Calculations on the breaking of the germanium-germanium bond in GeH(OH)2-GeH3 (a molecular model of germanium) by the HF2⁻ ion in water (3 additional explicit H₂O, etchant at 1 mol L⁻¹, associative reaction path) with PBE0-D3(BJ)/SMD//B3LYP-D4 (remark: this method missed its lab check; ωB97M-V's barriers for Ge and SiGe are far above those from measured etch rates) yield a Gibbs free energy of activation ΔG‡ at 25 °C for the greatest climb from the reactants or any previously reached minimum of 121.0 kJ mol⁻¹ and a log10(k_Eyring/s⁻¹) per bond at 25 °C with 1 mol/L etchant of -8.4.
Calculations on HF attack on a Si(OSiH3)(OH)2-OSiH3 cluster representing SiO2 with Si–O bond rupture in aqueous medium (no further explicit waters, etchant at 1 mol/L, associative path) with r2SCAN-D4/SMD//B3LYP-D4 (remark: this method missed its lab check) yield a Gibbs free energy of activation ΔG‡ at 25 °C for the greatest climb from the reactants or any previously reached minimum of 93.0 kJ mol⁻¹ and a log10(k_Eyring/s⁻¹) per bond at 25 °C with 1 mol/L etchant of -3.5.